Computed values

Formula & Space group & System & Theory & Superconducting T_c at 0.1 holes/atom (r2SCAN) [K] & r2SCAN superconducting transition temperature from anisotropic theory with 0.1 holes per atom [K] & r2SCAN electron-phonon coupling constant λ at a doping of 0.1 holes per atom & Allen–Dynes log-average phonon frequency (0.1 holes/atom, r2SCAN) [meV] \\
\hline
BeSiP2 & I-42d, tetragonal & carriers: holes, per-atom: 0.1 & DFT-r2SCAN & 3.1 & 3.0 & 0.47 & 34.2 \\
CdZnSiSe4 & P222 & carriers: holes, per-atom: 0.1 & DFT-r2SCAN & 0.4 & 0.5 & 0.41 & 9.2 \\
Na2CuAs & Cmcm, orthorhombic & carriers: holes, per-atom: 0.1 & DFT-r2SCAN & 0.0 & 0.0 & 0.26 & 10.5 \\
HfZr2N4 & I-42d & carriers: holes, per-atom: 0.1 & DFT-r2SCAN & 5.3 & 5.2 & 0.55 & 31.7 \\